First-principles data

With HSE06@PBE, we obtain for monoclinic ordered Sn0.5Si0.5O2 (Pc) a computed largest energy gap near the Fermi level of 5.011 eV and a computed ε(lowest unoccupied) − ε(highest occupied) of 5.011 eV. Calculations on orthorhombic HfMo2Si6 (C222) with PBEsol yield a volume per atom of 14.1 Å³/atom. With PBE, we obtain for monoclinic Li4Mg2Ag8ZnCd (P2/m) a mean density of states in a window of roughly ±0.4 eV centred on E_F of 0.310 states/eV per atom and an energy relative to the composition-weighted average of Li2MgAg4Cd and Li2MgAg4Zn in their R-3m forms of -0.165 meV per atom. With r2SCAN, we obtain for rhombohedral ordered Hf0.5Ti0.5C (R-3m) a mean density of states in a window of roughly ±0.4 eV centred on E_F of 0.136 states/eV per atom. With LDA, we obtain for the (111) surface of vacancy-ordered double perovskite Rb2SnBr6 (Fm-3m) (6.4 Å film) (remark: doubtful: it includes the strain energy of another functional's geometry) a surface energy γ of 0.09 J m⁻². Calculations on a neutral Ga-on-Mg antisite in inverse spinel MgGa2O4 (Imma) (28-atom cell, from the pure elements) with r2SCAN+rVV10 (remark: doubtful: it includes the strain energy of another functional's geometry) yield an energy of formation of 3.92 eV. With PBEsol0, we obtain for a trigonal AuYS2(11-20) slab (P3m1) (11.0 Å thick layer) an EA of 2.76 eV. With PBEsol, we obtain for RuRhAl2 (P4/mmm) a bulk modulus of 215 GPa.